Compound, Space group, System, Method, Result
NiVO4, No. 13, at 1.5 GPa, DFT (r2SCAN), net magnetization 0.17 μB per atom
Zn8SeTe7, R3m, -, MACE-MPA-0 (machine-learned potential), Voigt–Reuss–Hill shear modulus 20.77 GPa; isotropic Young's modulus in the Voigt–Reuss–Hill (VRH) scheme 54.24 GPa; C11 80.08 GPa; C12 33.24 GPa; C13 26.80 GPa; C33 85.59 GPa